{"compound": "C4H4O4N2", "space_group": "#14", "method": "r2SCAN+SOC", "VB spin splitting [meV]": 0.00, "linear-in-k valence-band spin-splitting parameter [eV Å]": 0.00, "CB spin splitting [meV]": 0.00, "spin-splitting parameter α of the conduction band [eV Å]": 0.00}
{"compound": "Ba2F12SrZn3", "space_group": "#166", "method": "r2SCAN+SOC", "VB spin splitting [meV]": 0.00, "linear-in-k valence-band spin-splitting parameter [eV Å]": 0.00, "CB spin splitting [meV]": 0.00, "spin-splitting parameter α of the conduction band [eV Å]": 0.00}
{"compound": "K2MoO4 (potassium orthomolybdate)", "space_group": "#12", "method": "r2SCAN+SOC", "VB spin splitting [meV]": 0.00, "linear-in-k valence-band spin-splitting parameter [eV Å]": 0.00, "CB spin splitting [meV]": 0.00, "spin-splitting parameter α of the conduction band [eV Å]": 0.00}
{"compound": "C6CdFeFr2N6", "space_group": "#225", "method": "r2SCAN+SOC", "VB spin splitting [meV]": 0.00, "linear-in-k valence-band spin-splitting parameter [eV Å]": 0.00, "CB spin splitting [meV]": 0.00, "spin-splitting parameter α of the conduction band [eV Å]": 0.00}
{"compound": "Sr3MoO6", "space_group": "C2/m", "method": "r2SCAN+SOC", "VB spin splitting [meV]": 0.00, "linear-in-k valence-band spin-splitting parameter [eV Å]": 0.00, "CB spin splitting [meV]": 0.00, "spin-splitting parameter α of the conduction band [eV Å]": 0.00}
{"compound": "BaLaTcN4", "space_group": "P21/m", "method": "r2SCAN+SOC", "VB spin splitting [meV]": 0.00, "linear-in-k valence-band spin-splitting parameter [eV Å]": 0.00, "CB spin splitting [meV]": 0.00, "spin-splitting parameter α of the conduction band [eV Å]": 0.00}
{"compound": "BrKO3U", "space_group": "#63", "method": "r2SCAN+SOC", "VB spin splitting [meV]": 0.00, "linear-in-k valence-band spin-splitting parameter [eV Å]": 0.00, "CB spin splitting [meV]": 0.00, "spin-splitting parameter α of the conduction band [eV Å]": 0.00}
{"compound": "C2H12GaN2O11P3", "space_group": "Cc", "method": "r2SCAN+SOC", "VB spin splitting [meV]": 0.00, "CB spin splitting [meV]": 0.00}
{"compound": "Be4P6S18", "space_group": "#12", "method": "r2SCAN+SOC", "VB spin splitting [meV]": 0.00, "linear-in-k valence-band spin-splitting parameter [eV Å]": 0.00, "CB spin splitting [meV]": 0.00, "spin-splitting parameter α of the conduction band [eV Å]": 0.00}
{"compound": "AuCsSe2", "space_group": "#127", "method": "r2SCAN+SOC", "VB spin splitting [meV]": 0.00, "linear-in-k valence-band spin-splitting parameter [eV Å]": 0.00, "CB spin splitting [meV]": 0.00, "spin-splitting parameter α of the conduction band [eV Å]": 0.00}
{"compound": "C12H13NOS", "space_group": "#4", "method": "r2SCAN+SOC", "VB spin splitting [meV]": 9, "CB spin splitting [meV]": 0.00}
{"compound": "H8LuN4Rb", "space_group": "#15", "method": "r2SCAN+SOC", "VB spin splitting [meV]": 0.00, "linear-in-k valence-band spin-splitting parameter [eV Å]": 0.00, "CB spin splitting [meV]": 0.00, "spin-splitting parameter α of the conduction band [eV Å]": 0.00}